1. CoCu in R-3m, #166, (11-20) surface, 7.5 Å film: PBEsol (remark: doubtful: it includes the strain energy of another functional's geometry) surface energy per unit area 2.3 J/m2